Computed values

r²SCAN-L predicts that monoclinic Sc4Ir2In (space group C2/m) has a density of states within about 0.4 eV of the Fermi level of 0.576 states/eV per atom.

DFT-r2SCAN predicts that monoclinic HfZr3O8 (space group Pm) has a hole mass (harmonic mean over directions) of 1.161 m_e, a median energy of the optical transitions of 8.591 eV and an energy of mixing from HfO2 and ZrO2 in the Pnma structure of 0.794 meV/atom.